Computed values

clean (0001) surface of ruthenium, full inhibitor layer of butanal (bound by butanal → C4H7O* + ½ H2), surface cell area 1.57 nm², 3.8 molecules nm⁻² / r2SCAN+rVV10 / diameter of the widest opening once the most weakly held molecule is removed 2.8 Å / fraction of the surface covered by the molecules' van der Waals spheres 0.96 / diameter of the widest opening 0.7 Å / mean height of the molecules' top atoms above the surface 4.8 Å
amorphous MoO3 with 4.1 OH per nm² (a model of molybdenum's native oxide), full inhibitor layer of butanal (bound by butanal → C4H8O*), 1.46 nm² cell, 4.8 molecules per nm² / r2SCAN+rVV10 (remark: one patch of a glass that a learned potential made; some protons have moved; this layer may not form) / diameter of the widest opening once the most weakly held molecule is removed 1.6 Å / fraction of the surface covered by the molecules' van der Waals spheres 0.93 / diameter of the widest opening 1.6 Å / mean height of the molecules' top atoms above the surface 3.8 Å